Within PBEsol on HSE06 geometries, a complex of Cl incorporated on the O sublattice and F incorporated on the O sublattice (Cl_O–F_O) in baddeleyite (zirconium oxide) (charge -1, spin 1/2, on the O site with 3 Zr at a mean 2.09 Å and the O site with 3 Zr at a mean 2.09 Å, about C1 symmetry, nucleus: Zr with 5 O at 2.11 to 2.27 Å, 1 F at 2.35 Å and 1 Cl at 2.41 Å, 4.52 Å from the atom with the most spin) (remark: not checked against measurements; this charge is never the stable one) is found to have a quadrupole interaction constant eQV_zz/h for zirconium-91 of -38.7 MHz. N on O's site next to W on Hf's site in HfZrO4 in Pc (polar orthorhombic phase, Hf and Zr in alternate (001) planes, charge -1, spin 1, on the O site with 2 Hf and 2 Zr at a mean 2.19 Å, about C1 symmetry, nucleus: Zr with 6 O at 2.07 to 2.27 Å and 1 N at 2.09 Å, 3.4 Å from the atom with the most spin) was studied in HSE (remark: not checked against measurements), where its quadrupole interaction constant eQV_zz/h for zirconium-91 equals 29.1 MHz and its η equals 0.50.